Computed values

| formula | system | method | remark | ΔE‡ for 10 Å migration from the lowest-energy site [eV] |
|---|---|---|---|---|
| an extra Mn atom in hydrogenated amorphous silicon nitride (SiN:H) with 20% H | charge 0, mean over cells | PBEsol on r2SCAN geometries | not checked against measurements; the glass is a bond-switching model; a lower path may be missing; the guest binds to a flaw of the glass in some cells | 2.48 |
| one additional Ir atom in an H-free amorphous SiOC network with 9% C | +1 charge state, average over supercells | r2SCAN | not checked against measurements; the glass is a bond-switching model | 4.01 |
| extra Mn atom in organosilicate glass (SiCOH) with CH₂ as a quarter of its bridges | +1 charge state, average over supercells | DD-PBE0 on r2SCAN geometries | not checked against measurements; the glass is a bond-switching model; a lower path may be missing | 0.94 |
| an extra Ni atom in amorphous LaAlO3 | charge +2, mean over cells | PBEsol on r2SCAN geometries | not checked against measurements; a learned potential made the glass; a lower path may be missing | 2.40 |
| one additional Ag atom in an H-free amorphous SiOC network with 9% C | +1 charge state, average over supercells | HSE06 on r2SCAN geometries | not checked against measurements; the glass is a bond-switching model | 0.52 |
| Rh atom dissolved interstitially in amorphous La₂Si₂O₇ | 0 charge state, average over supercells | DD-PBE0 on r2SCAN geometries | not checked against measurements; a learned potential made the glass | 1.63 |
| Co atom dissolved interstitially in amorphous Hf₂Si₂O₅N₂ | 0 charge state, average over supercells | DD-PBE0 on r2SCAN geometries | not checked against measurements; a learned potential made the glass | 1.90 |
| an extra Co atom in amorphous SiO2 of low density | charge 0, mean over cells | HSE06 on r2SCAN geometries | not checked against measurements; the glass is a bond-switching model; an electronic state is unsure | 1.03 |
| Ir atom dissolved interstitially in amorphous Ta₂O₅ | +3 charge state, average over supercells | PBEsol on r2SCAN geometries | not checked against measurements; a learned potential made the glass; may be too low, as a lower state was found | 2.63 |
| Ru atom dissolved interstitially in amorphous As₂Se₃ | 0 charge state, average over supercells | PBEsol on r2SCAN geometries | not checked against measurements; a learned potential made the glass; charge or spin leaves the guest in some cells; an electronic state is unsure; the guest binds to a flaw of the glass in some cells; a lower path may be missing | 2.57 |
| interstitial Ga in OH-containing a-SiO₂ at one OH group per six Si | +1 charge state, average over supercells | PBEsol on r2SCAN geometries | not checked against measurements; the glass is a bond-switching model; a lower path may be missing | 0.92 |
| interstitial Ag atom in OSG (SiCOH) with two methyl groups per three Si atoms | 0 charge state, average over supercells | DD-PBE0 on r2SCAN geometries | not checked against measurements; the glass is a bond-switching model | 0.36 |
| an extra Mo atom in amorphous SiO2 of ordinary density, built by bond switching | charge +1, mean over cells | r2SCAN | not checked against measurements; the glass is a bond-switching model | 0.74 |
| Ir atom dissolved interstitially in amorphous La₂Si₂O₇ | 0 charge state, average over supercells | r2SCAN+rVV10 on r2SCAN geometries | not checked against measurements; a learned potential made the glass | 2.45 |
| Na atom dissolved interstitially in amorphous Y₂O₃ | +1 charge state, average over supercells | r2SCAN | not checked against measurements; a learned potential made the glass; a lower path may be missing | 3.21 |
| Co atom dissolved interstitially in amorphous ZrSiO₄ | +2 charge state, average over supercells | HSE06 on r2SCAN geometries | not checked against measurements; a learned potential made the glass | 1.82 |
| Rh atom dissolved interstitially in amorphous La₂O₃ | +1 charge state, average over supercells | DD-PBE0 on r2SCAN geometries | not checked against measurements; a learned potential made the glass; a lower path may be missing; the glass settles at the lowest site, which raises the barrier; an electronic state is unsure | 2.86 |
| Pt dissolved interstitially in a-SiCN:H with 39% H | 0 charge state, average over supercells | r2SCAN | not checked against measurements; the glass is a bond-switching model; a lower path may be missing | 2.99 |
| Co atom dissolved interstitially in amorphous SnO₂ | +3 charge state, average over supercells | HSE06 on r2SCAN geometries | not checked against measurements; a learned potential made the glass; a lower path may be missing | 2.91 |
| Sn atom dissolved interstitially in amorphous Si₄O₅N₂ | 0 charge state, average over supercells | PBEsol on r2SCAN geometries | not checked against measurements; a learned potential made the glass; a lower path may be missing | 3.05 |
| Sc atom dissolved interstitially in amorphous Si₂N₂O | +1 charge state, average over supercells | DD-PBE0 on r2SCAN geometries | not checked against measurements; a learned potential made the glass; a lower path may be missing; the guest binds to a flaw of the glass in some cells; the glass settles at the lowest site, which raises the barrier; an electronic state is unsure | 4.04 |
| Co atom dissolved interstitially in amorphous Y₂Si₂O₇ | +2 charge state, average over supercells | r2SCAN | not checked against measurements; a learned potential made the glass; a lower path may be missing | 2.46 |
| extra Ni atom in amorphous phosphosilicate with eight Si per P | +1 charge state, average over supercells | DD-PBE0 on r2SCAN geometries | not checked against measurements; the glass is a bond-switching model | 1.14 |
| an extra Co atom in silicon-rich hydrogenated amorphous silicon nitride (SiN:H) with 13% H | charge +1, mean over cells | PBEsol on r2SCAN geometries | not checked against measurements; the glass is a bond-switching model | 2.52 |
| Nb atom dissolved interstitially in amorphous Si₃N₄ | 0 charge state, average over supercells | DD-PBE0 on r2SCAN geometries | not checked against measurements; a learned potential made the glass; an electronic state is unsure; the guest binds to a flaw of the glass in some cells; a lower path may be missing | 4.88 |
| an extra Ru atom in amorphous TeO2 | charge 0, mean over cells | HSE06 on r2SCAN geometries | not checked against measurements; a learned potential made the glass; a lower path may be missing | 3.15 |
| Ga atom dissolved interstitially in amorphous LaAlO₃ | +3 charge state, average over supercells | r2SCAN | not checked against measurements; a learned potential made the glass; a lower path may be missing; the glass settles at the lowest site, which raises the barrier | 3.43 |
| La atom dissolved interstitially in amorphous Ta₃N₅ | +3 charge state, average over supercells | DD-PBE0 on r2SCAN geometries | not checked against measurements; a learned potential made the glass; a lower path may be missing | 6.36 |
| an extra Ni atom in amorphous Al3O3N | charge +1, mean over cells | PBEsol on r2SCAN geometries | not checked against measurements; a learned potential made the glass; a lower path may be missing; the glass settles at the lowest site, which raises the barrier | 1.90 |
| one excess Be atom in hydrogenated a-SiN at 20 at.% H | 0 charge state, average over supercells | PBEsol on r2SCAN geometries | not checked against measurements; the glass is a bond-switching model; a lower path may be missing; may be too low, as a lower state was found; the guest binds to a flaw of the glass in some cells | 2.78 |
| an extra Be atom in organosilicate glass (SiCOH) with CH2 as a quarter of its bridges | charge 0, mean over cells | r2SCAN | not checked against measurements; the glass is a bond-switching model; charge or spin leaves the guest in some cells; a lower path may be missing | 2.94 |
| an extra W atom in organosilicate glass (SiCOH) with one methyl group to three Si | charge +1, mean over cells | DD-PBE0 on r2SCAN geometries | not checked against measurements; the glass is a bond-switching model; charge or spin leaves the guest in some cells; an electronic state is unsure; a lower path may be missing; a saddle is unconfirmed | 2.87 |